- amorphous In-Ga-Zn-O (In:Ga:Zn = 2:3:1), O atom (bonded to 2 In, 1 Ga and 1 Zn at 1.88 to 2.23 Å), quenched structure 5, no defects: r2SCAN with semicore states (remark: such values missed their lab check; a learned potential made the glass) ¹⁷O NMR quadrupolar coupling parameter C_Q 4.53 MHz
- zinc-blende gallium(III) arsenide, zinc on the gallium site adjacent to lithium in an interstitial position, charge 0, C2v symmetry, local vibrational mode: the 2nd highest of 3: r²SCAN vibrational frequency in the harmonic approximation 378 cm^-1, ω_harm (64-site cell, 1 k-point) 386 cm^-1, harmonic mode frequency ω (defect Li as ⁶Li instead of ⁷Li) 405 cm^-1
- the reaction W(CH3)6(g) + 3 H2(g) → W(s) + 6 CH4(g): ωB97M-V with measured sublimation enthalpies (remark: this method missed its lab check) enthalpy change of the reaction at 298 K -7.62 eV
- H-capped Si0.5Ge0.5(100)-(2×1) surface (one H per dimer atom) to which 3.3 O per nm² have been added, recoil ejection of SiO2 from the surface, E_kick = 16.15 eV away from the surface along its normal, on SiO2 as a whole incl. bridging ligands, single run, 1 Si-Ge, 1 Si-O and 2 O-Si anchoring bonds, Si 2.69 Å below the topmost atom, 1.22 nm² cell, 0 K, fragment tracked as kicked atoms with attached ligands, dissociated ones removed: r2SCAN molecular dynamics total on-site magnetic moment of the departing fragment's atoms at 7.64 fs 0.00 Bohr magnetons, total on-site magnetic moment of the departing fragment's atoms at 16.3 fs 0.00 Bohr magnetons, total on-site magnetic moment of the departing fragment's atoms at 25.28 fs 0.00 Bohr magnetons, total on-site magnetic moment of the departing fragment's atoms at 37.28 fs 0.00 Bohr magnetons, total on-site magnetic moment of the departing fragment's atoms at 50.78 fs 0.00 Bohr magnetons, total on-site magnetic moment of the departing fragment's atoms at 65.63 fs 0.00 Bohr magnetons
- acid hydrolysis of the Nb–N bond by aqueous H3O⁺ in the NbO(OH)2-NHNbO(OH)2 cluster model of an oxidized niobium nitride surface, 3 extra explicit H2O, [etchant] = 1 M, hydrolysis pathway: ωB97M-V/C-PCM//B3LYP-D4 (remark: this method missed its lab check; the metal has fewer neighbors than in many solids, so may react far more easily than its film; the metal may hold too few waters; ωB97M-V's barriers on metals are below measured ones; forms with a further bridge, which can be much lower, were left out) Δ‡G at 25 °C (greatest increase from the reactants or any preceding local minimum) 22.6 kJ mol⁻¹, log10(k_Eyring/s⁻¹) per bond at 25 °C with 1 mol/L etchant 8.8
- α-cristobalite SiO2(101) surface with 4.9 single silanol groups per nm², band of the Si-O stretch of OH bonded to Si (the higher in wavenumber of 2 such; one mode per cell) at the reacting site before the step O-Hf(C5H5)(NMe2)2* → O-HfH(C5H5)(NMe2)* + MeN=CH2 (earlier: HfCp(NMe2)3 binds at O-H and loses NMe2 as HNMe2), 1.6 nm² per periodic cell: GGA-PBEsol (remark: such values missed their lab check in r2SCAN+rVV10) vibrational frequency in the harmonic approximation 981 cm^-1
- Ni (bulk) (Fm-3m), etch reaction Ni(s) + 3 PF3(g) → Ni(PF3)3(g): RPBE//r2SCAN+rVV10 (remark: only r2SCAN+rVV10 has a lab check's verdict) energy of the overall reaction per atom removed -0.37 eV
- wurtzite GaN (P63mc), Mn on Ga's site next to a vacancy of Ga, charge 0, spin 5/2, about Cs symmetry, nucleus: N with 1 Mn at 1.72 Å and 2 Ga at 1.95 Å, 1.72 Å from the atom with the most spin: r2SCAN on HSE06 geometries (remark: may be spin-contaminated) ¹⁴N nuclear quadrupole coupling constant -0.84 MHz, net spin within the atom's Voronoi cell -0.193 electrons
- SiCl4 adsorbed on Si-terminated MnP-type RhSi(011) (axes b < a < c) precovered with 3.8 CH2CHCH2 per nm², 1.58 nm² cell: rev-vdW-DF2 (remark: the layer rearranges into a lower form than its reference) adsorbate net charge from Bader charge analysis -0.01 e, ΔΦ_ads -0.02 eV, highest-frequency harmonic mode of the adsorbate 592 cm^-1
- zircon (ZrSiO4), lanthanum on the zirconium site adjacent to hydrogen in an interstitial position, ground-state configuration in each charge state: DD-r2SCAN (remark: not checked against measurements) minimum principal component of the elastic dipole tensor for q = 0 (positive = expansive) 24.3 eV, middle principal value of the elastic dipole tensor Pij at q = 0 (positive = expands the crystal) 27.4 eV, maximum eigenvalue of the elastic dipole tensor Pij for q = 0 (positive = expansive) 32.0 eV
- clean GaN(0001) with a 2×2 Ga-adatom reconstruction, neutral Sb atom on N's site, in-plane supercell area 1.05 nm²: RPBE//r2SCAN+rVV10 (remark: r2SCAN+rVV10 missed its lab check; a structure isn't fully relaxed; includes a rearrangement of the surface; its electronic state is in doubt) segregation energy from the 6th to the 2nd atomic layer, negative if favorable -3.55 eV
- Si dangling bond with one back bond each to Ge, O and Si near the SiO2/Si0.5Ge0.5(001) interface (Si0.5Ge0.5 strained to Si), 0.7 Å into the Si0.5Ge0.5 from interface 2, total charge 0, reaction: Si-H + H2O → Si-OH + H2: r²SCAN (remark: one path at one site in one model; an end point may not be fully relaxed; not checked against measurements) initial-state energy EIS referenced to the isolated neutral passivated dangling bond and H2O(g) 0.17 eV, E(TS) w.r.t. isolated passivated site (q = 0) + gas-phase H2O 1.68 eV, final-state energy relative to the isolated neutral passivated site and gas-phase H2O 0.25 eV
- antiparallel-stacked MgBr2 bilayer in the AbC AcB configuration, stacking listed bottom to top, anions in uppercase: LDA (remark: not checked against measurements) calculated band gap Eg 4.6 eV
- the reaction cyclo[CH2CH2CH2CH2CH2CH2CHCH]* → cyclo[CH2CH2CH2CHCH2CH2CHCH]* + H* on Al/Cu-terminated η2-CuAl(001) (axes b < c < a): harmonic transition-state theory on rev-vdW-DF2 (remark: this method missed its lab check on barriers) log₁₀ of the forward rate constant kf (s⁻¹) at 200 °C -7.5, log₁₀ of the forward rate constant kf (s⁻¹) at 300 °C -3.7, log₁₀ of the forward rate constant kf (s⁻¹) at 400 °C -1.0, log10 of the reverse rate constant in s⁻¹ at 300 °C, per site at unit coverages -0.2, log10 of the reaction probability per gas-surface collision at 300 °C -9.9
- 4H-silicon carbide, zinc in an interstitial position, polytype 4H, charge state 0, defect conc. 1E20/cm³, directional avg.: HSE06 (partly with r2SCAN force constants) + T-matrix and Boltzmann transport (remark: the same calculation in r2SCAN missed its lab check; from a small supercell, whose images affect the defect strongly) lattice thermal conductivity κL at 300 K with the defect modeled as a massless force-constant perturbation 277 W/(m K)
- amorphous In-Ga-Zn-O (In:Ga:Zn = 1:3:6), O atom (bonded to 2 Ga and 1 Zn; 2.65 Å from the defect) at an O vacancy holding two H (charge 0; as two H on metals; the missing O was bonded to 2 Ga and 1 Zn; nearest metals Ga at 1.8 Å, Ga at 1.9 Å, Zn at 2.5 Å, Ga at 2.6 Å and Zn at 3.2 Å): r²SCAN (remark: not checked against measurements; a learned potential made the glass; with the core hole its sign may differ) initial-state ΔBE(O 1s) vs. the O mean in the defect-free film 0.64 eV, initial-state O 1s core-level binding energy shift relative to the same atom in the defect-free structure 0.25 eV
- Si(111), with one OH on each top Si atom, band of the antisymmetric C-H stretch of CH3 bonded to Si (6 modes per cell) at the reacting site after the step O-H* + SiMe3(NMe2) → O-SiMe3* + HNMe2, 1.2 nm² cell: r2SCAN+rVV10 (remark: an idealized termination; the product may have lower forms) harmonic vibrational frequency of the band's lowest mode 3076 cm^-1, harmonic wavenumber of the highest mode in the band 3118 cm^-1, harmonic infrared absorption frequency for surface-normal polarisation 3092 cm^-1, ν̃_harm for in-plane polarised light 3100 cm^-1
- reaction SiH2I2* → SiH2I* + I* on Si-terminated tetragonal MoSi2(112) precovered with 4.0 N(CH3)2 per nm², slab cell with a surface area of 1.24 nm²: r2SCAN+rVV10//rev-vdW-DF2 (remark: not checked against measurements) surface reaction energy ΔE, each adsorbate in its own cell -0.88 eV
- fluorinated wurtzite ZnO (10-10) surface with an F coverage of 11.9 nm⁻², ligand transfer F* + SiF2Cl2 → Cl* + SiF3Cl, which hands Cl to a top Zn atom (originally bonded to 4 F and 1 O), 1.34 nm² slab cell: transition-state theory on RPBE//r2SCAN+rVV10 (remark: r2SCAN+rVV10 missed its lab check on barriers; the surface is metastable, as it has a lower form) log10 of the gas-surface reaction rate per open site in s⁻¹ at 1 Torr and 150 °C, gas phase as the initial state -12.7, log10 of the gas-surface reaction rate per open site in s⁻¹ at 1 Torr and 250 °C, gas phase as the initial state -10.2, log10 of the gas-surface reaction rate per open site in s⁻¹ at 1 Torr and 350 °C, gas phase as the initial state -8.4
- w-aluminum nitride, boron on the aluminum site adjacent to sulfur on the nitrogen site, charge 0, spin 1/2, about Cs symmetry, nucleus: Al with 4 N at 1.90 to 1.97 Å, 3.24 Å from the atom with the most spin: HSE (remark: this charge is never the stable one; the isotropic part lacks core polarization) ²⁷Al isotropic hyperfine coupling constant 93.8 MHz, ²⁷Al anisotropic hyperfine constant b (A∥ = a + 2b) 3.28 MHz
- a-GaZnO (Ga:Zn = 1:2), O atom (bonded to 4 Zn; 3.11 Å from the defect) at interstitial H (charge -1; as a hydroxyl; nearest metals Zn at 2.2 Å, Zn at 2.4 Å, Zn at 2.5 Å, Zn at 2.6 Å and Zn at 2.7 Å): r²SCAN (remark: such values missed their lab check; a learned potential made the glass; metals trap two of the electrons, and in HSE06 such forms are almost never as stable as charge +1; includes a lasting rearrangement of the glass) ¹⁷O NMR quadrupolar coupling parameter C_Q -1.43 MHz, EFG asymmetry parameter η 0.31
- amorphous In-Zn oxide (In:Zn = 2:1), In atom (bonded to 5 O; to 6 O without the defect; 2.83 Å from the defect) at interstitial H (charge +1; as a hydroxyl; nearest metals Zn at 2.4 Å, In at 2.6 Å, In at 2.8 Å, In at 2.9 Å and In at 3.0 Å): r²SCAN (remark: not checked against measurements; a learned potential made the glass; the structure isn't a minimum in HSE06; without the cell's charged background, about 0.2 eV higher per unit of positive charge; with the core hole its sign may differ) initial-state ΔBE(In 1s) vs. the In mean in the defect-free film 0.21 eV, initial-state In 1s core-level binding energy shift relative to the same atom in the defect-free structure 0.10 eV
- a parallel bilayer of MoSi2N4 in AbBcBbA BcCaCcB stacking, at +2% biaxial strain, sites lettered from the bottom, anions in capitals: LDA (remark: not checked against measurements) vertical separation between the closest atomic planes of neighboring layers 2.976 Å, Δφ (electrostatic potential in vacuum, above minus below) 175.8 mV, interlayer shear mode of rigid layers 18.3 cm^-1, rigid-layer compressional mode frequency 28.8 cm^-1, interlayer electrostatic potential difference (top minus bottom, averaged over each layer's atoms) 171.4 mV
- orthorhombic disilicon dinitride oxide (Si2N2O) (Cmc21, No. 36), chromium diffusing interstitially, path: the lowest for long-range travel along one line, charge +2: HSE (remark: a rival form or path lies close; the supercell may bias an open shell's anisotropy; not checked against measurements) dE_m/dε for in-plane biaxial strain, (001) plane (ε > 0 in tension) -28 meV/%, strain derivative of the migration barrier for uniaxial stress along [100] (tensile strain positive) -11 meV/%